{"compound": "Ta3Ru4Ge", "space_group": "Pmmm, #47", "method": "r2SCAN", "calculated E_g [eV]": 0.00}
{"compound": "C12H7Cl4NO2S", "space_group": "P-1", "method": "HSE06", "calculated E_g [eV]": 4.00}
{"compound": "Sr3Fe2RuO9", "space_group": "P-3m1, #164", "method": "HSE06", "calculated E_g [eV]": 0.00}
{"compound": "Li5BiO5", "space_group": "C2/m, #12", "method": "HSE06", "calculated E_g [eV]": 3.04}